Simulation summary

La3GaO (Pm-3m) by anisotropic Eliashberg theory in PBEsol => anisotropic Eliashberg Tc 0.2 K
MgAl2 (Immm) by r2SCAN => density 2.41 g/cc, energy relative to competing phases 54 meV atom⁻¹, atomisation energy per atom 2.92 eV per atom, electronic DOS g(EF) 0.39 per eV per atom
LiAlGe (P4/nmm) by r2SCAN => density 3.23 g/cc, atomisation energy per atom 3.29 eV per atom, electronic DOS g(EF) 0.066 per eV per atom
galenobismutite (PbBi2S4) by r2SCAN => maximum electron or hole effective mass over all directions 2.07 m_0
Li3S2 (P-3m1), gap: HSE06, wavelength: 350, thickness: 500 by an independent-particle absorption spectrum (r²SCAN, shifted to HSE06's gap) => calculated absorption onset offset E_onset − Eg 1.33 eV, RI at 350 nm 2.15, Δn(350 nm) 0.395
Y2(CO3)2(SO4) (Fdd2) by G0W0@r²SCAN (with r²SCAN's spin-orbit coupling added) => smallest direct bandgap in single-shot GW (G₀W₀) with spin–orbit effects 8.80 eV, calculated G0W0+SOC direct–fundamental gap difference 0.09 eV
BiThSe (P4/nmm) by r²SCAN+rVV10 => enthalpy of formation -1.30 eV per atom
CsUVO6 (P21/c) by r²SCAN+rVV10 => εs 11.1
Ra2BaI3F3 (Cmme) by r2SCAN => εs 9.2
CaLa2Si2Te2 (P-3m1) by r2SCAN => volume per atom 28.3 A^3/atom
TlFe3Te3 (P2_1/m) by r2SCAN => magnetic moment per atom 0.00 μB/atom
ScMgGe (Pnma), wavelength: 633, thickness: 10 by PBE => minimum plasma frequency over polarization directions 2.39 eV, R at 633 nm 50 %, plasmonic FOM (−Re ε/Im ε) at 633 nm 0.00, CIE 1976 lightness (L*) 77, redness (a*) -1, CIELAB yellow-blue coordinate b* -2
Lu3GaZr2F20 (Pmn21) by r²SCAN, of the electrons alone, at long wavelengths => refractive index 1.440, n_max − n_min 0.031
Pd3C2O2 (P-31m) by r²SCAN+rVV10 => energy width of the hyperbolic regime 0.73 eV, chroma C* 8, CIE 1976 lightness (L*) 69, redness (a*) -2, CIELAB yellow-blue coordinate b* 8, minimum plasma frequency over polarization directions 0.10 eV
SrAs (P-62m) by r²SCAN+rVV10 with independent particles and r²SCAN+rVV10's gap, at long wavelengths => long-wavelength birefringence in the independent-particle approximation 0.766, static refractive index in the independent-particle approximation 2.85
LaIn2 (Imma) by isotropic Eliashberg theory in PBEsol => isotropic Eliashberg Tc 0.3 K
Tl2BiInS4 (R-3m) by r2SCAN => volume per atom 25.8 A^3/atom
L21 Cu2ZrIn by PBE => magnetic moment per atom 0.00 μB/atom
RbBaLaTi3O9 (Pmn21) by r2SCAN => density 5.73 g/cc, energy relative to competing phases 20 meV atom⁻¹, atomisation energy per atom 6.41 eV per atom
GaHf2SbTe2 (P-4m2) by r2SCAN => r2SCAN electron-phonon resistivity at room temperature in the lowest-resistivity direction 32.51 μΩ-cm, resistivity ratio of the least conductive to the most conductive direction at the r2SCAN level 3.3, phonon-limited resistivity at 77 K from the Ziman formula (r2SCAN) 7.35 μΩ-cm, r2SCAN phonon-limited TCR at room temperature 0.354 % per K, electron transport lifetime τtr at room temperature (Drude model, r2SCAN) 40.2 fs, r2SCAN plasma frequency 1.70 eV
CuAlSi2As4 (I-4), gap: HSE06, wavelength: 589, thickness: 500 by r2SCAN => calculated Kane energy at the minimum direct band gap 0.00 eV
Mn2SeS (R-3m) by r2SCAN => highest hole effective mass in any crystal direction 0.79 m_0, separation ΔE between the top valence band and the next lower band at the hole band edge 0.00 eV, minimum energy separation to the next conduction band for states near the CBM 0.60 eV, smallest separation ΔE_min to the next band for near-edge hole states 0.00 eV
Cu4SeCl4 (I-4) by r²SCAN+rVV10 => density 4.24 g/cc, atomisation energy per atom 3.31 eV per atom, electronic DOS g(EF) 0.809 per eV per atom
CrOs2Be (Fm-3m) by r2SCAN (remark: the magnetic order is undecided) => magnetic moment per atom 0.09 μB/atom